When monoclinic C9H4BrNS3 in C2/c is calculated with r2SCAN+rVV10, the number of electrons in occupied 3p states per S atom is 3.7, the band center ε_3p − E_VBM of occupied S states is -4.26 eV, the number of electrons in occupied 4p states per Br atom is 4.9 and the band center ε_4p − E_VBM of occupied Br states is -3.24 eV.
We ran DFT (r2SCAN) on orthorhombic Pd4SnB in Cmc21 and found that its number of electrons in occupied 4d states per Pd atom is 9.3, its occupied Pd 4d band center relative to the Fermi level is -3.40 eV, its number of electrons in occupied 5s states per Sn atom is 1.4, its occupied Sn 5s band center relative to the Fermi level is -8.10 eV, its number of electrons in occupied 5p states per Sn atom is 2.6 and its occupied Sn 5p band center relative to the Fermi level is -3.79 eV.
We ran DFT (r2SCAN) on rhombohedral Rb2Pb(CO3)2 in R-3m and found that its number of electrons in occupied 2p states per C atom is 1.4, its band center ε_2p − E_VBM of occupied C states is -5.85 eV, its number of electrons in occupied 2p states per O atom is 4.8 and its band center ε_2p − E_VBM of occupied O states is -2.99 eV.
When Rb2BiSbO4 in C2 is calculated with DFT (r2SCAN), the number of electrons in occupied 5s states per Sb atom is 1.4, the band center ε_5s − E_VBM of occupied Sb states is -6.37 eV, the number of electrons in occupied 5p states per Sb atom is 1.7, the band center ε_5p − E_VBM of occupied Sb states is -3.13 eV, the number of electrons in occupied 2p states per O atom is 5.1 and the band center ε_2p − E_VBM of occupied O states is -2.40 eV.
We ran DFT (r2SCAN) on tetragonal BaIr4Sn6 in I-42m and found that its number of electrons in occupied 5p states per Sn atom is 2.6 and its occupied Sn 5p band center relative to the Fermi level is -3.76 eV.
We ran DFT (r2SCAN) on Y6NiSe5 in C2/m and found that its number of electrons in occupied 4d states per Y atom is 2.1, its number of electrons in occupied 3d states per Ni atom is 8.8, its occupied Ni 3d band center relative to the Fermi level is -2.13 eV, its number of electrons in occupied 4p states per Se atom is 4.7 and its occupied Se 4p band center relative to the Fermi level is -4.62 eV.
We ran r2SCAN+U+rVV10 on monoclinic NaMn2InBr6 in C2/c and found that its number of electrons in occupied 3d states per Mn atom is 5.2, its band center ε_3d − E_VBM of occupied Mn states is -4.01 eV, its number of electrons in occupied 5s states per In atom is 1.9, its band center ε_5s − E_VBM of occupied In states is -2.13 eV, its number of electrons in occupied 5p states per In atom is 0.9 and its number of electrons in occupied 4p states per Br atom is 5.6.
When Ca3Ni6Cu2Al in R-3m is calculated with DFT (r2SCAN), the number of electrons in occupied 3d states per Ni atom is 9.0, the occupied Ni 3d band center relative to the Fermi level is -1.58 eV, the number of electrons in occupied 3d states per Cu atom is 9.8, the occupied Cu 3d band center relative to the Fermi level is -3.04 eV, the number of electrons in occupied 3p states per Al atom is 2.7 and the occupied Al 3p band center relative to the Fermi level is -2.88 eV.
We ran DFT (r2SCAN) on tetragonal Fe6RhPt in P4/mmm and found that its number of electrons in occupied 3d states per Fe atom is 6.7, its occupied Fe 3d band center relative to the Fermi level is -2.96 eV, its number of electrons in occupied 4d states per Rh atom is 8.4, its occupied Rh 4d band center relative to the Fermi level is -3.42 eV, its number of electrons in occupied 5d states per Pt atom is 9.0 and its occupied Pt 5d band center relative to the Fermi level is -4.50 eV.
We ran DFT (r2SCAN) on triclinic Gd(SeO3)F in P-1 and found that its number of electrons in occupied 5d states per Gd atom is 1.1, its band center ε_5d − E_VBM of occupied Gd states is -3.46 eV, its number of electrons in occupied 4f states per Gd atom is 7.1, its band center ε_4f − E_VBM of occupied Gd states is -2.45 eV, its number of electrons in occupied 4p states per Se atom is 2.1 and its band center ε_4p − E_VBM of occupied Se states is -4.67 eV.
When monoclinic Ni5Pd5Pt2 in C2/m is calculated with DFT (r2SCAN), the number of electrons in occupied 3d states per Ni atom is 8.7, the occupied Ni 3d band center relative to the Fermi level is -2.05 eV, the number of electrons in occupied 4d states per Pd atom is 9.3, the occupied Pd 4d band center relative to the Fermi level is -3.11 eV, the number of electrons in occupied 5d states per Pt atom is 9.0 and the occupied Pt 5d band center relative to the Fermi level is -3.52 eV.
We ran r2SCAN+rVV10 on orthorhombic KSrInTe3 in Cmcm and found that its number of electrons in occupied 3p states per K atom is 6.0, its band center ε_3p − E_VBM of occupied K states is -13.88 eV, its number of electrons in occupied 5s states per In atom is 1.1, its band center ε_5s − E_VBM of occupied In states is -5.85 eV, its number of electrons in occupied 5p states per In atom is 1.9 and its number of electrons in occupied 5s states per Te atom is 1.8.
We ran DFT (r2SCAN) on AgPd(CO3)2 in P-1 and found that its number of electrons in occupied 2p states per O atom is 4.7 and its band center ε_2p − E_VBM of occupied O states is -4.80 eV.
When hexagonal Mn2Te3 in P63/mcm is calculated with DFT (r2SCAN), the number of electrons in occupied 3d states per Mn atom is 5.4, the occupied Mn 3d band center relative to the Fermi level is -3.69 eV, the number of electrons in occupied 5s states per Te atom is 1.9, the occupied Te 5s band center relative to the Fermi level is -11.37 eV, the number of electrons in occupied 5p states per Te atom is 4.6 and the occupied Te 5p band center relative to the Fermi level is -2.92 eV.
When tetragonal LaIrGeN in P4/nmm is calculated with DFT (r2SCAN), the number of electrons in occupied 4s states per Ge atom is 1.2, the occupied Ge 4s band center relative to the Fermi level is -9.73 eV, the number of electrons in occupied 4p states per Ge atom is 2.4, the occupied Ge 4p band center relative to the Fermi level is -4.51 eV, the number of electrons in occupied 2p states per N atom is 4.0 and the occupied N 2p band center relative to the Fermi level is -3.43 eV.
When triclinic C14H30N2O14 in P-1 is calculated with r2SCAN+rVV10, the number of electrons in occupied 2p states per N atom is 3.3 and the band center ε_2p − E_VBM of occupied N states is -6.98 eV.
When Hg3SnSe2F6 in C2/m is calculated with DFT (r2SCAN), the number of electrons in occupied 4p states per Se atom is 4.6, the band center ε_4p − E_VBM of occupied Se states is -1.26 eV, the number of electrons in occupied 2p states per F atom is 5.7 and the band center ε_2p − E_VBM of occupied F states is -2.48 eV.
When orthorhombic Cs4V2O3S4 in Pnma is calculated with r2SCAN+rVV10, the number of electrons in occupied 5p states per Cs atom is 6.0, the band center ε_5p − E_VBM of occupied Cs states is -7.37 eV, the number of electrons in occupied 3d states per V atom is 3.3, the band center ε_3d − E_VBM of occupied V states is -3.03 eV, the number of electrons in occupied 2p states per O atom is 4.8 and the band center ε_2p − E_VBM of occupied O states is -3.33 eV.
When monoclinic CaZnSiO4·H2O in Cc is calculated with DFT (r2SCAN), the number of electrons in occupied 3d states per Zn atom is 9.9, the band center ε_3d − E_VBM of occupied Zn states is -3.94 eV, the number of electrons in occupied 1s states per H atom is 0.4, the band center ε_1s − E_VBM of occupied H states is -6.91 eV, the number of electrons in occupied 3p states per Si atom is 0.9 and the band center ε_3p − E_VBM of occupied Si states is -3.66 eV.
When trigonal Sc3Cu2Ga in P-3m1 is calculated with DFT (r2SCAN), the number of electrons in occupied 3d states per Sc atom is 1.9, the occupied Sc 3d band center relative to the Fermi level is -1.92 eV, the number of electrons in occupied 3d states per Cu atom is 9.7, the occupied Cu 3d band center relative to the Fermi level is -3.29 eV, the number of electrons in occupied 4s states per Ga atom is 1.3 and the occupied Ga 4s band center relative to the Fermi level is -6.66 eV.
We ran DFT (r2SCAN) on orthorhombic ordered ScTe0.25Se0.75 in Pmmm and found that its number of electrons in occupied 4p states per Se atom is 4.8 and its occupied Se 4p band center relative to the Fermi level is -5.26 eV.
We ran DFT (r2SCAN) on tetragonal Sr2H2Po in I4/mmm and found that its number of electrons in occupied 1s states per H atom is 1.6, its band center ε_1s − E_VBM of occupied H states is -2.78 eV, its number of electrons in occupied 6p states per Po atom is 5.4 and its band center ε_6p − E_VBM of occupied Po states is -1.47 eV.
We ran DFT (r2SCAN) on monoclinic BiGa2Al(BO3)4 in C2 and found that its number of electrons in occupied 4p states per Ga atom is 0.8, its band center ε_4p − E_VBM of occupied Ga states is -4.98 eV, its number of electrons in occupied 3p states per Al atom is 0.7, its band center ε_3p − E_VBM of occupied Al states is -5.03 eV, its number of electrons in occupied 2p states per B atom is 1.0 and its band center ε_2p − E_VBM of occupied B states is -5.08 eV.
When orthorhombic Sc2Pt3Al5 in Cmc21 is calculated with DFT (r2SCAN), the number of electrons in occupied 3d states per Sc atom is 1.8, the occupied Sc 3d band center relative to the Fermi level is -2.14 eV, the number of electrons in occupied 5d states per Pt atom is 9.0, the occupied Pt 5d band center relative to the Fermi level is -4.24 eV, the number of electrons in occupied 3p states per Al atom is 2.3 and the occupied Al 3p band center relative to the Fermi level is -3.58 eV.